Calculated properties

Task: estimate the PBEsol result for Al2BaGe2(100) surface (I4/mmm) (4.3 Å film).
Answer: surface energy σ 0.93 J/m2

Task: estimate the r²SCAN result for Cu8Ta2CdMg (P-4m2).
Answer: atomic volume 13.6 Å3/atom

Q: What does PBEsol+D3 give for GaIn4P4As (I-4m2) (remark: doubtful: it includes the strain energy of another functional's geometry)?
A: The heat of formation is -0.22 eV per atom.

Task: estimate the BEEF-vdW result for a freestanding sheet of SnPd5Se2 (I4/mmm) (1 layer) (remark: doubtful).
Answer: electronic density of states near the Fermi level (within about 0.2 eV) 0.542 states/eV per atom

Q: What does rMS-RPBEl give for the (001) surface of PtSbAs (P213) (6.2 Å film)?
A: The electron affinity is 4.42 eV.

Q: What does MACE-MPA-0 (machine-learned potential) give for CuNa5N2 (I4/mmm)?
A: The heat of formation is 0.06 eV per atom.

Q: What does M06-SX give for a neutral S vacancy (site 3 of 3) in Mo4S3Se3Te2 (Cm) (24-atom cell)?
A: The computed largest gap near E_F is 0.483 eV and the computed highest occupied to lowest unoccupied eigenvalue gap is 0.483 eV.

Q: What does r2SCAN+SOC give for Pd5Se2(001) surface (C2/c) (13.6 Å film)?
A: The electronic density of states near the Fermi level (within about 0.2 eV) is 0.533 states/eV per atom.

Q: What does EV93 give for GaAl3Mg2O8 (Cm)?
A: The average electron effective mass is 0.36 m₀.

Task: estimate the LDA result for a neutral vacant lutetium site (Va_Lu) in lutetium digermanate (Lu2Ge2O7) (C2/m) (33-atom cell).
Answer: computed largest gap near E_F 3.192 eV and computed highest occupied to lowest unoccupied eigenvalue gap 0.000 eV

Q: What does r²SCAN give for Rb6Ag3Cr3Se2Cl16 (P1) (close pair)?
A: The minimum Se–Se separation is 2.361 Å.

Q: What does SevenNet-0 (machine-learned potential) give for a neutral copper self-interstitial (Cu_i) in SnHgCu2S2Te2 (C2) (32-atom cell, from the pure elements)?
A: The formation enthalpy is 0.62 eV.

Task: estimate the PBEsol result for V substituting for W in RbWCl6 (R-3m) (1 in 4).
Answer: spin polarisation in the vicinity of the Fermi level 60.25 %, total spin magnetic moment of the cell 3 μB and maximum local spin moment 0.765 μB

Task: estimate the r²SCAN result for Se substituting for P in Y8As4P3S (R-3m) (1 in 6).
Answer: substitutional energy -0.66 eV

Q: What does PBEsol give for a neutral vacant fluorine site (Va_F) (next to 1 Hg and 2 Li) in HgLi2HF6 (C2/m) (30-atom cell, from the pure elements)?
A: The formation enthalpy is 1.04 eV.

Task: estimate the r²SCAN result for a neutral Cu-on-Ir antisite (site 2 of 2) in Ti2Ir2CoCuAl2 (P-4m2) (32-atom cell).
Answer: average outward displacement of the defect's nearest neighbors -0.007 Å and maximum host-atom displacement Δr_max 0.023 Å

Q: What does r²SCAN give for the (0001) surface of Mn (P63/mmc) (4.0 Å film)?
A: The electronic density of states near the Fermi level (within about 0.2 eV) is 1.190 states/eV per atom.

Task: estimate the r²SCAN result for substitutional calcium on the magnesium site (Ca_Mg) (11-fold site) in Ag4Mg6Ba (P-6m2) (1 in 18).
Answer: a 8.051 Å, lattice parameter c 4.548 Å, ⟨d⟩ from the doped site to its 11 NNs 3.208 Å and per-atom volume change ΔV/V_0 2.004 %

Q: What does WC give for substitutional zinc on the gallium site (Zn_Ga) in a sheet of GaIn3Se3S (1 in 4) (remark: doubtful: it includes the strain energy of another functional's geometry)?
A: The substitutional energy is 1.02 eV.

Task: estimate the PBEsol result for a neutral vacant oxygen site (Va_O) in actinium oxybromide (AcOBr) (P4/nmm) (24-atom cell, from the pure elements).
Answer: formation enthalpy 6.58 eV

Task: estimate the PBEsol result for Co2RhSc3Ge3(010) surface (Amm2) (16.6 Å film).
Answer: surface energy σ 2.18 J/m2

Task: estimate the r2SCAN+SOC result for the (11-20) face of iridium(III) fluoride (IrF3) (R-3c) (7.4 Å film).
Answer: ionization potential (IP) 6.66 eV

Q: What does PBEsol give for Sn5BaTe6(010) surface (C2/m) (20.4 Å film)?
A: The surface energy σ is 0.39 J/m2.

Q: What does r²SCAN give for substitutional manganese on the gold site (Mn_Au) in In2Au (Fm-3m) (1 in 8) (remark: doubtful: a missing or small moment may come from starting with too little spin, or none)?
A: The substitutional energy is 2.54 eV.

Q: What does r2SCAN+SOC give for Ag4Pd5Mg(110) surface (P4/mmm) (6.7 Å film) (remark: doubtful: the cells may differ in a second way, such as a distortion that only some of them made, so their differences needn't come from the stated change)?
A: The E_vac − E_F is 4.70 eV.

Task: estimate the HSE06 result for a neutral vacant vanadium site (Va_V) in VTl2F6 (Fm-3m) (36-atom cell).
Answer: electronic density of states near the Fermi level (within about 0.4 eV) 0.253 states/eV per atom, spin polarisation in the vicinity of the Fermi level -39.25 %, total spin magnetic moment of the cell 1 μB and maximum local spin moment 0.052 μB

Task: estimate the PET-OMAD-S (machine-learned potential) result for RhHfAs (Pnma) (remark: without LO-TO splitting).
Answer: ω_max(Γ) 258 cm⁻¹

Q: What does vdW-DF2 give for substitutional lead on the silicon site (Pb_Si) (9-fold site) in Rh3ScSi7 (R-3c) (1 in 28) (remark: doubtful: it includes the strain energy of another functional's geometry)?
A: The substitutional energy is 2.31 eV.

Q: What does HSE06 give for TaRu2In (P4/mmm)?
A: The computed highest occupied to lowest unoccupied eigenvalue gap is 0.000 eV.

Q: What does HSE06 give for Se substituting for Si in stishovite (SiO2) (P42/mnm) (6.25% Se)?
A: The a is 4.213 Å, the lattice parameter c is 2.694 Å, the ⟨d⟩ from the doped site to its 6 NNs is 1.947 Å and the per-atom volume change ΔV/V_0 is 2.790 %.

Q: What does PBEsol+D3 give for substitutional sulfur on the selenium site (S_Se) (site 1 of 2) in Ga2BaSe4 (Cccm) (1 in 16) (remark: doubtful: it includes the strain energy of another functional's geometry)?
A: The substitutional energy is -0.31 eV.

Task: estimate the LDA result for the (010) surface of AgInTe2 (Pna21) (13.6 Å film) (remark: doubtful: it includes the strain energy of another functional's geometry).
Answer: surface energy σ 0.37 J/m2